Computed values

| Formula | Symmetry | Case | Method | Remark | Total net spin on carbon atoms [electrons] | Total net spin on hydrogen atoms [electrons] | Total net spin on silicon atoms [electrons] |
|---|---|---|---|---|---|---|---|
| 3C-silicon carbide | F-43m | hydrogen interstitial (H<sub>i</sub>), polytype 3C, defect charge 0, total spin 1/2, point group close to Cs | r²SCAN on HSE06 geometries | this charge is never the stable one; the cell is far too small for this state | 0.23 | 0.02 | 0.76 |